SCAN+rVV10 predicts that a neutral O vacancy (next to 1 Mg and 2 Si) in a sheet of MgSnSi2O6 (30-atom cell) has a calculated widest band gap in the vicinity of the Fermi level of 2.504 eV and a calculated gap between the highest occupied and lowest unoccupied levels of 2.504 eV.
DFT (PBEsol) gives a neutral S-site vacancy (V_S) (site 1 of 5) in a sheet of ordered Sn0.8Ge0.2SSe (supercell of 30 atoms) (remark: doubtful) a WF of 5.39 eV.
r2SCAN+D3(BJ) predicts that a sheet of PtPdTe3Se in P3m1 (3 layers) has a N(E) within ~0.2 eV of E_F of 0.428 states/eV per atom.
DFT (r2SCAN) gives a Zr-for-Nb substitution (Zr_Nb) (7-fold site) in monoclinic Nb3B4 in C2/m (1-in-15 replacement) a N(E) within ~0.4 eV of E_F of 0.276 states/eV per atom.